formula & system & theory & remark & XPS chemical shift ΔE_b of the O 1s level relative to its mean in the defect-free film [eV] \\
\hline
amorphous InGaZnO4 of low density (5.53 g/cm³) & O atom (neighbours Ga at 1.93 Å (which has 4 O), Zn at 2.01 Å (4 O), Zn at 2.08 Å (4 O), In at 2.18 Å (5 O); 2.56 Å from the defect) at an O vacancy holding two H (charge 0; as two H on metals; the missing O was bonded to 3 In and 1 Ga; nearest metals Ga at 1.9 Å, In at 2.3 Å, In at 2.4 Å, In at 2.8 Å and In at 3.6 Å) & r2SCAN ΔSCF & not checked against measurements; a learned potential made the glass; includes a lasting rearrangement of the glass & -0.33 \\